| formula | space group | case | theory | remark | apparent carrier density 1/(e·abs(⟨RH⟩)) at 295 K [×10²² cm⁻³] | Hall mobility at 295 K normalized to a 1 nm mean free path [cm²/Vs] |
|---|---|---|---|---|---|---|
| tetragonal Ni2LiP2 | No. 139 | structure optimized with r2SCAN | HSE06 + Boltzmann transport with a constant mean free path | the same calculation in r2SCAN missed its lab check | 5.87 | 0.941 |
| hexagonal AuLaSb | No. 194 | structure optimized with r2SCAN | LAK + Boltzmann transport with a constant mean free path | the same calculation in r2SCAN missed its lab check; without dispersion, so weakly bound layers or chains may lie too far apart; its Fermi surface is small, so slight doping could change this greatly | 0.0857 | 1.73 |
| Sc3TlB | Pm-3m | r2SCAN structure | HSE06 + Boltzmann transport with a constant mean free path | the same calculation in r2SCAN missed its lab check | 1.06 | 3.12 |
| orthorhombic GaPd2Y | No. 62 | r²SCAN geometry, cell setting with c < b < a | PBEsol + Boltzmann transport with a constant mean free path | the same calculation in r2SCAN missed its lab check | 2.34 | 1.60 |
| cubic AlNbNi2 | No. 225 | structure optimized with r2SCAN | LAK + Boltzmann transport with a constant mean free path | the same calculation in r2SCAN missed its lab check; the lattice has imaginary phonons at 295 K in one or more functionals | 2.06 | 2.42 |
| cubic In3S4 | No. 227 | structure optimized with r2SCAN | r2SCAN + spin-orbit coupling + Boltzmann transport with a constant mean free path | the same calculation in r2SCAN missed its lab check | 0.697 | 3.76 |
| YCu2Ge2 | I4/mmm | r2SCAN structure | r2SCAN + spin-orbit coupling + Boltzmann transport with a constant mean free path | the same calculation in r2SCAN missed its lab check | 1.80 | 1.93 |
| orthorhombic InNi2La2 | No. 55 | r2SCAN-relaxed structure, c < a < b | LAK + Boltzmann transport with a constant mean free path | the same calculation in r2SCAN missed its lab check; so anisotropic that a polycrystal's value can lie far from the mean | 1.77 | 1.62 |